* Co(0001) with Mn in a quarter of its top layer: RPBE (remark: the added element's arrangement is assumed) d-band center of surface-layer Co relative to the Fermi level -1.25 eV, d-band center of surface-layer Mn relative to the Fermi level -0.21 eV
* two layers of pseudomorphic Co on Cu(111): PBEsol (remark: the added element's arrangement is assumed) d-band center of surface-layer Co relative to the Fermi level -1.36 eV